La4BiSbTe2 (space group P2/m)
functional: r2SCAN+rVV10
compression modulus: 58 GPa

CsNa(SH)2 (space group I4/m)
functional: r2SCAN
E_f: -0.9 eV per atom

SnSbSe3 (space group R3m)
functional: r2SCAN+rVV10
electron occupation of the 4p subshell per selenium atom: 4.4
mean energy of the filled selenium 4p states measured from the Fermi level: -3.16 eV

beta-Pd2As
functional: r2SCAN
average Bader volume per Pd atom: 15.9 Å3
average Bader volume per As atom: 15.1 Å3